Relaxed structures from a DFT study of Al(N(CH3)2)3 adsorbed on Al-terminated RuAl(100) precovered with 22.3 Ru per nm²

They can include metastable forms and reference structures, such as a clean host or a free molecule. Learned potentials proposed many of the starting structures, and made any amorphous part.

A slab (Al73C6H18N3Ru90, net moment 4 μB), relaxed in rev-vdW-DF2 with the first 72 atoms held:
190
Lattice="12.6974 0 0 0 12.6974 0 0 0 30" pbc="T T F"
Al 0 0 6
Al 4.233 0 6
Al 8.465 0 6
Al 2.116 2.116 6
Al 6.349 2.116 6
Al 10.581 2.116 6
Al 0 4.233 6
Al 4.233 4.233 6
Al 8.465 4.233 6
Al 2.116 6.349 6
Al 6.349 6.349 6
Al 10.581 6.349 6
Al 0 8.465 6
Al 4.233 8.465 6
Al 8.465 8.465 6
Al 2.116 10.581 6
Al 6.349 10.581 6
Al 10.581 10.581 6
Ru 2.116 0 7.496
Ru 6.349 0 7.496
Ru 10.581 0 7.496
Ru 0 2.116 7.496
Ru 4.233 2.116 7.496
Ru 8.465 2.116 7.496
Ru 2.116 4.233 7.496
Ru 6.349 4.233 7.496
Ru 10.581 4.233 7.496
Ru 0 6.349 7.496
Ru 4.233 6.349 7.496
Ru 8.465 6.349 7.496
Ru 2.116 8.465 7.496
Ru 6.349 8.465 7.496
Ru 10.581 8.465 7.496
Ru 0 10.581 7.496
Ru 4.233 10.581 7.496
Ru 8.465 10.581 7.496
Al 0 0 8.993
Al 4.233 0 8.993
Al 8.465 0 8.993
Al 2.116 2.116 8.993
Al 6.349 2.116 8.993
Al 10.581 2.116 8.993
Al 0 4.233 8.993
Al 4.233 4.233 8.993
Al 8.465 4.233 8.993
Al 2.116 6.349 8.993
Al 6.349 6.349 8.993
Al 10.581 6.349 8.993
Al 0 8.465 8.993
Al 4.233 8.465 8.993
Al 8.465 8.465 8.993
Al 2.116 10.581 8.993
Al 6.349 10.581 8.993
Al 10.581 10.581 8.993
Ru 2.116 0 10.489
Ru 6.349 0 10.489
Ru 10.581 0 10.489
Ru 0 2.116 10.489
Ru 4.233 2.116 10.489
Ru 8.465 2.116 10.489
Ru 2.116 4.233 10.489
Ru 6.349 4.233 10.489
Ru 10.581 4.233 10.489
Ru 0 6.349 10.489
Ru 4.233 6.349 10.489
Ru 8.465 6.349 10.489
Ru 2.116 8.465 10.489
Ru 6.349 8.465 10.489
Ru 10.581 8.465 10.489
Ru 0 10.581 10.489
Ru 4.233 10.581 10.489
Ru 8.465 10.581 10.489
Al 6.364 2.143 11.949
Al 0.022 4.206 11.946
Al 10.555 6.329 11.947
Al 8.491 12.675 11.945
Al 4.216 0.022 11.956
Al 2.131 2.122 11.967
Al 10.62 2.08 11.954
Al 8.463 4.234 11.958
Al 4.254 4.266 11.972
Al 2.136 6.366 11.955
Al 6.342 6.355 11.986
Al 8.43 8.441 11.969
Al 4.221 8.474 11.97
Al 12.678 8.483 11.954
Al 2.09 10.608 11.975
Al 6.33 10.564 11.953
Al 10.577 10.568 11.965
Al 0.008 12.689 11.982
Ru 6.366 0.011 13.408
Ru 8.528 2.084 13.437
Ru 10.614 4.172 13.443
Ru 12.69 6.33 13.406
Ru 2.114 0.035 13.534
Ru 0.046 2.095 13.514
Ru 4.273 2.179 13.481
Ru 2.153 4.264 13.474
Ru 6.372 4.257 13.529
Ru 8.441 6.319 13.53
Ru 4.233 6.393 13.54
Ru 10.521 8.419 13.467
Ru 2.078 8.508 13.481
Ru 6.301 8.464 13.536
Ru 8.43 10.545 13.469
Ru 4.188 10.619 13.478
Ru 12.668 10.586 13.536
Ru 10.605 12.652 13.519
Al 4.288 0.078 14.811
Al 6.459 2.102 14.808
Al 0.031 4.234 14.835
Al 10.604 6.246 14.809
Al 2.063 6.401 14.83
Al 12.616 8.404 14.806
Al 6.291 10.634 14.826
Al 8.464 12.675 14.829
Al 10.66 2.043 14.917
Al 2.209 2.218 14.9
Al 8.559 4.13 14.855
Al 8.387 8.425 14.937
Al 4.118 8.582 14.919
Al 10.48 10.475 14.88
Al 4.263 4.309 14.958
Al 6.324 6.37 14.993
Al 2.076 10.63 14.954
Al 0.02 12.693 14.989
Ru 6.423 0.058 16.485
Ru 8.584 2.013 16.543
Ru 4.534 2.111 16.502
Ru 10.709 4.115 16.522
Ru 2.025 4.456 16.54
Ru 12.634 6.287 16.496
Ru 10.575 8.199 16.485
Ru 1.789 8.388 16.55
Ru 8.241 10.652 16.52
Ru 2.413 0.311 16.621
Ru 0.262 2.315 16.613
Ru 6.658 4.021 16.591
Ru 8.663 6.053 16.558
Ru 3.954 6.646 16.627
Ru 6.048 8.752 16.63
Ru 12.395 10.3 16.593
Ru 4.32 10.911 16.567
Ru 10.41 12.416 16.572
Ru 6.341 6.359 17.51
Ru 1.97 10.731 17.531
Ru 0.069 12.63 17.502
Ru 4.383 4.401 17.586
Ru 8.292 8.32 17.574
Ru 10.777 1.883 17.905
Ru 3.875 8.814 17.935
Ru 2.479 2.418 17.983
Ru 10.292 10.251 17.98
Ru 6.547 2.001 18.115
Ru 10.668 6.138 18.087
Ru 1.872 6.457 18.148
Ru 12.452 8.249 18.13
Ru 8.375 12.598 18.112
Ru 4.504 0.247 18.163
Ru 8.704 4.045 18.156
Ru 0.052 4.36 18.209
Ru 6.26 10.847 18.161
Al 10.764 3.592 19.807
H 8.648 1.305 19.907
N 10.76 1.63 20.032
H 9.668 6.356 20.031
H 9.67 12.502 20.085
H 0.152 1.246 20.221
N 9.014 4.316 20.301
C 9.552 0.875 20.391
H 1.195 2.739 20.396
N 12.47 4.341 20.381
H 11.816 12.52 20.383
H 7.958 6.162 20.467
C 11.899 0.896 20.627
C 8.965 5.754 20.648
H 11.624 6.287 20.635
H 7.838 2.623 20.89
C 0.898 3.607 21
H 0.661 6.187 20.962
H 7.041 4.191 21.063
H 1.776 4.271 21.056
C 12.4 5.647 21.073
C 8.005 3.665 21.166
H 9.375 0.867 21.484
H 11.895 1.01 21.728
H 9.243 5.907 21.709
H 0.64 3.269 22.022
H 8.318 3.713 22.227
H 12.199 5.495 22.151

A slab (Al73C6H18N3Ru90, net moment 1.7 μB), relaxed in rev-vdW-DF2 with the first 72 atoms held:
190
Lattice="12.6974 0 0 0 12.6974 0 0 0 30" pbc="T T F"
Al 0 0 6
Al 4.233 0 6
Al 8.465 0 6
Al 2.116 2.116 6
Al 6.349 2.116 6
Al 10.581 2.116 6
Al 0 4.233 6
Al 4.233 4.233 6
Al 8.465 4.233 6
Al 2.116 6.349 6
Al 6.349 6.349 6
Al 10.581 6.349 6
Al 0 8.465 6
Al 4.233 8.465 6
Al 8.465 8.465 6
Al 2.116 10.581 6
Al 6.349 10.581 6
Al 10.581 10.581 6
Ru 2.116 0 7.496
Ru 6.349 0 7.496
Ru 10.581 0 7.496
Ru 0 2.116 7.496
Ru 4.233 2.116 7.496
Ru 8.465 2.116 7.496
Ru 2.116 4.233 7.496
Ru 6.349 4.233 7.496
Ru 10.581 4.233 7.496
Ru 0 6.349 7.496
Ru 4.233 6.349 7.496
Ru 8.465 6.349 7.496
Ru 2.116 8.465 7.496
Ru 6.349 8.465 7.496
Ru 10.581 8.465 7.496
Ru 0 10.581 7.496
Ru 4.233 10.581 7.496
Ru 8.465 10.581 7.496
Al 0 0 8.993
Al 4.233 0 8.993
Al 8.465 0 8.993
Al 2.116 2.116 8.993
Al 6.349 2.116 8.993
Al 10.581 2.116 8.993
Al 0 4.233 8.993
Al 4.233 4.233 8.993
Al 8.465 4.233 8.993
Al 2.116 6.349 8.993
Al 6.349 6.349 8.993
Al 10.581 6.349 8.993
Al 0 8.465 8.993
Al 4.233 8.465 8.993
Al 8.465 8.465 8.993
Al 2.116 10.581 8.993
Al 6.349 10.581 8.993
Al 10.581 10.581 8.993
Ru 2.116 0 10.489
Ru 6.349 0 10.489
Ru 10.581 0 10.489
Ru 0 2.116 10.489
Ru 4.233 2.116 10.489
Ru 8.465 2.116 10.489
Ru 2.116 4.233 10.489
Ru 6.349 4.233 10.489
Ru 10.581 4.233 10.489
Ru 0 6.349 10.489
Ru 4.233 6.349 10.489
Ru 8.465 6.349 10.489
Ru 2.116 8.465 10.489
Ru 6.349 8.465 10.489
Ru 10.581 8.465 10.489
Ru 0 10.581 10.489
Ru 4.233 10.581 10.489
Ru 8.465 10.581 10.489
Al 4.209 0.023 11.945
Al 6.371 2.139 11.948
Al 0.022 4.21 11.949
Al 2.142 6.37 11.948
Al 2.12 2.122 11.962
Al 10.608 2.085 11.967
Al 8.478 4.228 11.967
Al 4.269 4.268 11.963
Al 10.562 6.329 11.954
Al 6.354 6.351 11.985
Al 8.439 8.432 11.973
Al 4.226 8.474 11.965
Al 12.675 8.486 11.952
Al 2.079 10.606 11.965
Al 6.327 10.559 11.95
Al 10.57 10.57 11.97
Al 8.483 12.676 11.952
Al 12.69 12.694 11.985
Ru 6.34 0.002 13.404
Ru 0.011 6.347 13.405
Ru 2.094 0.029 13.52
Ru 0.027 2.102 13.528
Ru 8.516 2.079 13.468
Ru 4.271 2.175 13.455
Ru 6.399 4.25 13.53
Ru 10.628 4.178 13.471
Ru 2.176 4.274 13.459
Ru 8.462 6.313 13.542
Ru 4.251 6.396 13.528
Ru 10.534 8.421 13.479
Ru 2.077 8.51 13.467
Ru 6.315 8.454 13.532
Ru 8.419 10.525 13.473
Ru 4.17 10.623 13.457
Ru 12.651 10.587 13.535
Ru 10.583 12.658 13.533
Al 4.245 0.073 14.805
Al 6.411 2.09 14.813
Al 0.086 4.271 14.819
Al 10.64 6.266 14.825
Al 2.097 6.409 14.832
Al 12.641 8.416 14.83
Al 6.258 10.614 14.813
Al 8.413 12.628 14.818
Al 2.212 2.208 14.851
Al 8.587 4.119 14.894
Al 4.316 4.313 14.93
Al 4.129 8.587 14.884
Al 10.454 10.476 14.89
Al 2.047 10.63 14.947
Al 10.63 2.053 14.955
Al 6.358 6.357 14.991
Al 8.409 8.409 14.965
Al 12.685 12.692 14.982
Ru 6.298 0.016 16.469
Ru 8.416 1.851 16.54
Ru 4.434 2.143 16.5
Ru 10.893 4.249 16.549
Ru 2.17 4.38 16.477
Ru 0.039 6.352 16.535
Ru 10.643 8.184 16.532
Ru 1.903 8.431 16.518
Ru 8.152 10.624 16.547
Ru 4.218 10.844 16.533
Ru 2.331 0.306 16.589
Ru 0.322 2.352 16.604
Ru 6.663 3.999 16.607
Ru 8.734 6.036 16.603
Ru 4.038 6.692 16.594
Ru 6.01 8.733 16.631
Ru 12.378 10.341 16.58
Ru 10.296 12.391 16.618
Ru 12.671 0.006 17.49
Ru 6.38 6.369 17.506
Ru 10.75 1.94 17.583
Ru 4.441 4.431 17.623
Ru 8.298 8.292 17.568
Ru 1.905 10.751 17.596
Ru 8.804 3.917 17.99
Ru 10.239 10.245 17.955
Ru 4.361 0.236 18.124
Ru 6.46 1.939 18.126
Ru 2.423 2.379 18.053
Ru 10.755 6.171 18.135
Ru 2.047 6.387 18.109
Ru 3.899 8.843 18.135
Ru 6.142 10.805 18.146
Ru 0.252 4.354 18.172
Ru 12.57 8.364 18.203
Ru 8.202 12.545 18.158
Al 1.925 8.137 19.879
H 0.595 10.874 19.954
H 12.668 5.655 20.061
H 1.169 4.259 20.17
N 2.035 6.201 20.247
N 0.183 8.811 20.346
N 3.573 9.077 20.269
H 2.589 10.971 20.293
H 5.125 7.61 20.398
C 0.915 5.302 20.531
H 4.151 6.05 20.47
H 11.634 10.531 20.471
H 3.288 4.516 20.57
C 12.693 10.251 20.631
H 4.329 11.033 20.627
C 3.239 5.584 20.846
C 3.407 10.448 20.802
C 4.762 8.494 20.934
H 5.579 9.235 20.92
H 11.972 7.02 21.096
H 10.938 8.459 21.111
C 11.969 8.097 21.265
H 0.721 5.183 21.615
H 0.26 10.469 21.684
H 3.2 5.67 21.949
H 3.207 10.412 21.89
H 4.542 8.228 21.985
H 12.254 8.295 22.317

A slab (Al73C6H18N3Ru90, net moment 3.6 μB), relaxed in rev-vdW-DF2 with the first 72 atoms held:
190
Lattice="12.6974 0 0 0 12.6974 0 0 0 30" pbc="T T F"
Al 0 0 6
Al 4.233 0 6
Al 8.465 0 6
Al 2.116 2.116 6
Al 6.349 2.116 6
Al 10.581 2.116 6
Al 0 4.233 6
Al 4.233 4.233 6
Al 8.465 4.233 6
Al 2.116 6.349 6
Al 6.349 6.349 6
Al 10.581 6.349 6
Al 0 8.465 6
Al 4.233 8.465 6
Al 8.465 8.465 6
Al 2.116 10.581 6
Al 6.349 10.581 6
Al 10.581 10.581 6
Ru 2.116 0 7.496
Ru 6.349 0 7.496
Ru 10.581 0 7.496
Ru 0 2.116 7.496
Ru 4.233 2.116 7.496
Ru 8.465 2.116 7.496
Ru 2.116 4.233 7.496
Ru 6.349 4.233 7.496
Ru 10.581 4.233 7.496
Ru 0 6.349 7.496
Ru 4.233 6.349 7.496
Ru 8.465 6.349 7.496
Ru 2.116 8.465 7.496
Ru 6.349 8.465 7.496
Ru 10.581 8.465 7.496
Ru 0 10.581 7.496
Ru 4.233 10.581 7.496
Ru 8.465 10.581 7.496
Al 0 0 8.993
Al 4.233 0 8.993
Al 8.465 0 8.993
Al 2.116 2.116 8.993
Al 6.349 2.116 8.993
Al 10.581 2.116 8.993
Al 0 4.233 8.993
Al 4.233 4.233 8.993
Al 8.465 4.233 8.993
Al 2.116 6.349 8.993
Al 6.349 6.349 8.993
Al 10.581 6.349 8.993
Al 0 8.465 8.993
Al 4.233 8.465 8.993
Al 8.465 8.465 8.993
Al 2.116 10.581 8.993
Al 6.349 10.581 8.993
Al 10.581 10.581 8.993
Ru 2.116 0 10.489
Ru 6.349 0 10.489
Ru 10.581 0 10.489
Ru 0 2.116 10.489
Ru 4.233 2.116 10.489
Ru 8.465 2.116 10.489
Ru 2.116 4.233 10.489
Ru 6.349 4.233 10.489
Ru 10.581 4.233 10.489
Ru 0 6.349 10.489
Ru 4.233 6.349 10.489
Ru 8.465 6.349 10.489
Ru 2.116 8.465 10.489
Ru 6.349 8.465 10.489
Ru 10.581 8.465 10.489
Ru 0 10.581 10.489
Ru 4.233 10.581 10.489
Ru 8.465 10.581 10.489
Al 6.372 2.139 11.95
Al 0.021 4.209 11.947
Al 10.555 6.326 11.946
Al 2.139 6.372 11.95
Al 12.678 8.487 11.948
Al 0.002 -0.001 11.986
Al 4.212 0.02 11.952
Al 2.127 2.122 11.966
Al 10.614 2.082 11.965
Al 8.468 4.224 11.965
Al 4.263 4.266 11.967
Al 6.344 6.352 11.988
Al 8.427 8.435 11.966
Al 4.225 8.473 11.97
Al 2.089 10.614 11.969
Al 6.328 10.559 11.953
Al 10.574 10.574 11.965
Al 8.489 12.675 11.95
Ru 6.352 0.003 13.406
Ru 12.691 6.347 13.398
Ru 2.113 0.04 13.535
Ru 0.044 2.104 13.528
Ru 8.52 2.074 13.465
Ru 4.281 2.172 13.465
Ru 6.379 4.247 13.531
Ru 10.615 4.176 13.459
Ru 2.172 4.274 13.462
Ru 8.443 6.311 13.529
Ru 4.243 6.388 13.54
Ru 10.52 8.421 13.457
Ru 2.079 8.521 13.47
Ru 6.305 8.457 13.54
Ru 8.422 10.528 13.469
Ru 4.186 10.623 13.473
Ru 12.666 10.591 13.528
Ru 10.593 12.654 13.533
Al 4.284 0.081 14.824
Al 6.429 2.081 14.824
Al 0.066 4.266 14.807
Al 10.601 6.273 14.809
Al 2.071 6.421 14.81
Al 12.613 8.427 14.804
Al 6.283 10.629 14.833
Al 8.425 12.625 14.828
Al 10.649 2.052 14.935
Al 2.241 2.24 14.881
Al 8.562 4.132 14.876
Al 8.398 8.398 14.946
Al 4.119 8.58 14.9
Al 10.478 10.46 14.874
Al 4.29 4.289 14.958
Al 6.341 6.347 15.003
Al 2.073 10.64 14.953
Al 0.006 12.693 14.978
Ru 6.354 0.013 16.538
Ru 8.479 1.896 16.491
Ru 4.54 2.104 16.55
Ru 10.813 4.233 16.52
Ru 2.08 4.501 16.527
Ru 12.668 6.338 16.466
Ru 10.573 8.202 16.523
Ru 1.814 8.425 16.531
Ru 8.234 10.582 16.529
Ru 4.305 10.863 16.546
Ru 2.345 0.32 16.558
Ru 0.313 2.362 16.594
Ru 6.667 3.975 16.625
Ru 8.694 6.039 16.613
Ru 3.958 6.658 16.618
Ru 6.035 8.727 16.619
Ru 12.386 10.32 16.605
Ru 10.382 12.369 16.581
Ru 6.327 6.35 17.513
Ru 0.016 12.69 17.495
Ru 10.79 1.921 17.59
Ru 4.409 4.423 17.592
Ru 8.275 8.285 17.617
Ru 1.955 10.749 17.554
Ru 2.419 2.438 17.989
Ru 8.786 3.931 18.027
Ru 3.874 8.793 17.968
Ru 10.295 10.255 18.019
Ru 0.149 4.415 18.132
Ru 10.748 6.162 18.136
Ru 1.874 6.507 18.149
Ru 12.49 8.256 18.141
Ru 8.358 12.535 18.077
Ru 4.287 0.195 18.161
Ru 6.641 1.95 18.243
Ru 6.262 10.736 18.231
Al 6.017 0.006 19.998
H 8.897 0.612 20.107
H 4.067 2.437 20.224
N 4.109 0.305 20.289
N 7.018 1.624 20.393
N 6.498 10.864 20.406
H 3.385 10.997 20.351
H 2.482 1.656 20.468
H 9.026 2.335 20.512
H 8.585 11.33 20.451
H 4.679 9.745 20.562
H 2.161 12.235 20.62
C 8.443 1.42 20.721
C 3.562 1.602 20.724
H 8.203 9.62 20.697
C 3.208 11.961 20.831
H 5.604 3.164 20.859
C 7.87 10.646 20.925
H 6.15 8.859 20.978
H 7.298 3.599 21.096
C 5.651 9.839 21.057
C 6.567 2.78 21.2
H 8.564 1.138 21.786
H 3.646 1.724 21.823
H 3.34 11.868 21.926
H 7.886 10.794 22.023
H 5.496 10.073 22.127
H 6.495 2.507 22.27

A slab (Al73C6H18N3Ru90, net moment 1.7 μB), relaxed in rev-vdW-DF2 with the first 72 atoms held:
190
Lattice="12.6974 0 0 0 12.6974 0 0 0 30" pbc="T T F"
Al 0 0 6
Al 4.233 0 6
Al 8.465 0 6
Al 2.116 2.116 6
Al 6.349 2.116 6
Al 10.581 2.116 6
Al 0 4.233 6
Al 4.233 4.233 6
Al 8.465 4.233 6
Al 2.116 6.349 6
Al 6.349 6.349 6
Al 10.581 6.349 6
Al 0 8.465 6
Al 4.233 8.465 6
Al 8.465 8.465 6
Al 2.116 10.581 6
Al 6.349 10.581 6
Al 10.581 10.581 6
Ru 2.116 0 7.496
Ru 6.349 0 7.496
Ru 10.581 0 7.496
Ru 0 2.116 7.496
Ru 4.233 2.116 7.496
Ru 8.465 2.116 7.496
Ru 2.116 4.233 7.496
Ru 6.349 4.233 7.496
Ru 10.581 4.233 7.496
Ru 0 6.349 7.496
Ru 4.233 6.349 7.496
Ru 8.465 6.349 7.496
Ru 2.116 8.465 7.496
Ru 6.349 8.465 7.496
Ru 10.581 8.465 7.496
Ru 0 10.581 7.496
Ru 4.233 10.581 7.496
Ru 8.465 10.581 7.496
Al 0 0 8.993
Al 4.233 0 8.993
Al 8.465 0 8.993
Al 2.116 2.116 8.993
Al 6.349 2.116 8.993
Al 10.581 2.116 8.993
Al 0 4.233 8.993
Al 4.233 4.233 8.993
Al 8.465 4.233 8.993
Al 2.116 6.349 8.993
Al 6.349 6.349 8.993
Al 10.581 6.349 8.993
Al 0 8.465 8.993
Al 4.233 8.465 8.993
Al 8.465 8.465 8.993
Al 2.116 10.581 8.993
Al 6.349 10.581 8.993
Al 10.581 10.581 8.993
Ru 2.116 0 10.489
Ru 6.349 0 10.489
Ru 10.581 0 10.489
Ru 0 2.116 10.489
Ru 4.233 2.116 10.489
Ru 8.465 2.116 10.489
Ru 2.116 4.233 10.489
Ru 6.349 4.233 10.489
Ru 10.581 4.233 10.489
Ru 0 6.349 10.489
Ru 4.233 6.349 10.489
Ru 8.465 6.349 10.489
Ru 2.116 8.465 10.489
Ru 6.349 8.465 10.489
Ru 10.581 8.465 10.489
Ru 0 10.581 10.489
Ru 4.233 10.581 10.489
Ru 8.465 10.581 10.489
Al 2.11 2.091 11.949
Al 10.588 2.091 11.949
Al 6.349 2.159 11.942
Al 0 4.191 11.938
Al 4.215 -0.001 11.954
Al 8.482 -0.001 11.954
Al 4.242 4.258 11.951
Al 8.455 4.258 11.951
Al 2.139 6.351 11.955
Al 6.349 6.389 11.982
Al 10.558 6.351 11.955
Al 0 8.466 11.966
Al 4.246 8.469 11.984
Al 8.451 8.469 11.984
Al 2.103 10.574 11.98
Al 6.348 10.583 11.967
Al 10.594 10.573 11.979
Al 0 12.657 11.971
Ru 6.349 0.072 13.42
Ru 4.227 2.149 13.442
Ru 8.471 2.148 13.442
Ru 2.125 4.196 13.441
Ru 10.573 4.195 13.44
Ru 0 6.284 13.408
Ru 0 2.046 13.477
Ru 6.349 4.3 13.491
Ru 4.25 6.371 13.527
Ru 8.447 6.37 13.527
Ru 2.133 8.46 13.505
Ru 10.563 8.46 13.505
Ru 4.217 10.593 13.503
Ru 8.479 10.593 13.503
Ru 2.099 12.672 13.508
Ru 10.598 12.671 13.508
Ru 6.348 8.513 13.575
Ru 0 10.536 13.571
Al 4.236 0.078 14.824
Al 8.462 0.076 14.824
Al 6.349 2.215 14.844
Al 0 4.132 14.814
Al 2.097 6.27 14.814
Al 10.6 6.269 14.814
Al -0.001 8.313 14.804
Al 6.348 10.745 14.805
Al 2.114 2.092 14.876
Al 10.585 2.091 14.876
Al 4.237 4.238 14.884
Al 8.462 4.237 14.883
Al 6.349 6.435 14.995
Al 4.205 8.495 14.971
Al 8.491 8.494 14.971
Al 2.154 10.573 14.97
Al 10.542 10.572 14.969
Al 0 12.623 14.98
Ru -0.001 6.136 16.426
Ru 6.35 0.215 16.451
Ru 0.001 2.015 16.548
Ru 4.22 2.172 16.511
Ru 8.479 2.171 16.508
Ru 2.085 4.145 16.49
Ru 10.614 4.144 16.49
Ru 12.694 10.158 16.526
Ru 2.265 0.147 16.619
Ru 10.435 0.143 16.617
Ru 6.351 4.272 16.597
Ru 4.027 6.218 16.605
Ru 8.67 6.214 16.604
Ru 1.919 8.146 16.563
Ru 10.777 8.145 16.563
Ru 6.347 8.984 16.582
Ru 4.408 10.932 16.589
Ru 8.287 10.93 16.588
Ru 6.349 6.642 17.548
Ru 4.151 8.585 17.573
Ru 8.543 8.58 17.571
Ru 10.496 10.447 17.583
Ru 2.196 10.45 17.58
Ru 0.002 12.425 17.846
Ru 6.351 2.211 18.029
Ru 0 4.102 18.002
Ru 4.133 4.168 18.044
Ru 8.567 4.165 18.046
Ru 4.421 0.247 18.14
Ru 8.28 0.246 18.139
Ru 1.938 6.115 18.1
Ru 10.758 6.113 18.1
Ru 2.137 2.215 18.163
Ru 10.56 2.211 18.161
Ru 12.696 7.951 18.187
Ru 6.348 11.117 18.214
Al 12.694 1.549 19.68
H 2.103 11.91 20.023
H 10.607 11.893 20.03
N 0.005 12.281 19.967
N 1.729 2.278 20.295
N 10.954 2.267 20.295
H 0.974 4.282 20.305
H 11.699 4.274 20.326
H 1.087 10.502 20.362
H 11.635 10.494 20.369
C 1.186 11.589 20.525
C 11.529 11.581 20.529
H 3.081 0.639 20.592
H 9.607 0.619 20.569
H 2.664 4.12 20.811
H 10.007 4.099 20.819
C 1.67 3.642 20.87
C 11.004 3.626 20.881
C 9.911 1.548 21.061
C 2.769 1.57 21.075
H 3.663 2.21 21.148
H 9.012 2.183 21.131
H 1.267 11.774 21.614
H 11.45 11.767 21.618
H 1.354 3.599 21.931
H 11.312 3.574 21.943
H 2.41 1.345 22.098
H 10.263 1.317 22.085
